Calculations on Co$_{2}$NiBe$_{2}$B (Cmcm, orthorhombic) with DFT (r2SCAN) yield a magnetic moment per atom of 0.00 Bohr magnetons per atom.
With r2SCAN with spin-orbit coupling, we obtain for K$_{2}$PdH$_{4}$ (I4/mmm, tetragonal) a spin splitting at the bottom of the conduction band with the r2SCAN meta-GGA of 0.000 meV, a r2SCAN spin splitting at the valence band maximum of 0.000 meV, a CBM k-linear spin-splitting strength (r2SCAN+SOC) of 0.00 eV Å, a linear-in-k spin-splitting parameter of the valence band edge from r²SCAN of 0.00 eV Å and a r2SCAN VBM valley splitting of 0.000 meV.